crystal & case & theory & remark & ⁷¹Ga quadrupole coupling C_Q (eQV_zz/h) [MHz] & EFG tensor asymmetry \\
\hline
amorphous form of InGaZnO$_{4}$ & Ga atom (bonded to 4 O; 3.60 Å from the defect) at an O vacancy holding two H (charge 0; as two H on metals; the missing O was bonded to 2 In, 1 Ga and 1 Zn; nearest metals In at 2.1 Å, Zn at 2.2 Å, Ga at 2.3 Å, In at 2.6 Å and Zn at 3.0 Å) & r2SCAN & such values missed their lab check; a learned potential made the glass & 7.4 & 0.43 \\